Calculated properties

Within PBEsol, intermetallic LaPt2Sn (space group R-3m) is found to have a min. optical phonon freq. at Γ (imag. as negative) of 70.20 cm^-1, a phonon-limited basal-plane resistivity at room temperature of 15.96 micro-ohm cm, a phonon-limited electrical resistivity ρc at room temperature of 45.94 micro-ohm cm, an electron-phonon coupling constant λ of 0.588 and an electron mean free path (EMFP) at room temperature of 6.530 nm.
the scandium yttrium nitride Sc3Y2N5 (space group I4/mmm) was studied in PBEsol (remark: doubtful), where its min. optical phonon freq. at Γ (imag. as negative) equals -57.12 cm^-1.
MgSe2 (space group R-3m) was studied in PET-OMat-S (machine-learned potential), where its min. optical phonon freq. at Γ (imag. as negative) equals 86.61 cm^-1.
Within PBEsol, SnAg2BaS2Se2 (space group C2) (-2% biaxial strain in the (001) plane) is found to have a min. optical phonon freq. at Γ (imag. as negative) of 34.58 cm^-1.
Within LDA, downeyite (SeO2) (-3% biaxial strain in the (001) plane) is found to have a min. optical phonon freq. at Γ (imag. as negative) of -74.67 cm^-1.
intermetallic YPdLi4 (space group F-43m) was studied in PET-MAD-S 1.6 (machine-learned potential), where its min. optical phonon freq. at Γ (imag. as negative) equals 78.43 cm^-1.
Experiment gives unstrained Ta2O5 (phase not stated) an electronic permittivity of 4.8 and a refractive index of 2.28 (at 400 nm). the tantalum oxide Ta2O5 (space group Cmmm) (+4.5% shear strain between [001] and [100]) was studied in r2SCAN, where its min. optical phonon freq. at Γ (imag. as negative) equals -34.90 cm^-1, its one-third of the trace of the high-frequency dielectric tensor equals 4.896 and its orientationally averaged refractive index in the long-wavelength limit equals 2.213.
AlInPAs (space group R3m) (-0.5% biaxial strain in the (0001) plane) was studied in r2SCAN, where its min. optical phonon freq. at Γ (imag. as negative) equals 64.67 cm^-1, its direction-averaged lattice contribution to the thermal conductivity at room temperature equals 38.63 W/m-K, its 300 K lattice thermal conductivity (LTC) transverse to the c axis equals 40.74 W/m-K, its lattice thermal conductivity parallel to c (300 K) equals 34.39 W/m-K and its average lattice thermal conductivity of the isotopically pure crystal at room temperature equals 38.73 W/m-K.